Crystal; Space group; Case; Method; net spin magnetisation per cell [μ_B]; Maximum spin magnetic moment on a single atom [μ_B]
monoclinic PNO; #9; F-for-O substitution, 1/12 substitution; LDA; 1; 0.627
beta-Al2TiO5; Cmcm; Ni substituting for Al, 25% Ni; r2SCAN; 1; 0.874